DFT results

1. Hf2ZrTiN4Br4 (space group Fmm2), sheet, 2 layers: r²SCAN+D3(BJ) mean nearest-neighbor separation 2.269 Å, distance between the outermost atomic planes 14.41 Å, average interlayer spacing 8.610 Å
2. Sb2SSeTe (space group R3m), Br substituting for S, under -1.5% of biaxial strain in the (0001) plane, 1 in 7: LDA energy of substitution 0.3 eV
3. rock-salt InSe (space group Fm-3m), (110) surface, 10.5 Å film: PW91 (remark: doubtful: it includes the strain energy of another functional's geometry) specific surface energy 0.2 J m-2
4. MoO2-type technetium(IV) oxide, (010) surface, 9.5-Å-thick slab: PBEsol work function 5.6 eV
5. baddeleyite-type TiO2 (space group P21/c), (010) surface, 4.9 Å film: PBEsol specific surface energy 1.8 J m-2; vs observed: TiO2 (rutile, P42/mnm): mean surface energy 2.2 J/m² (surface enthalpy)
6. orthorhombic disodium metasilicate (space group Cmc2_1), P(O) (4-fold site), 1 out of 18: LDA cell length a 10.35 Å, unit-cell parameter b 6.050 Å, lattice parameter c 4.979 Å, mean dopant-site bond length (CN = 2) 2.177 Å, relative change in volume per atom 5.538 %
7. LiSbSn2O6 (space group R3), In substituting for Sn (site 1 of 2), 1 in 6: PET-OMat-S (machine-learned potential) energy of substitution 0.1 eV
8. orthorhombic NbWSi4 (space group Cmmm), (100) surface, 4.6-Å-thick slab: PET-OMat-S (machine-learned potential) specific surface energy 1.8 J m-2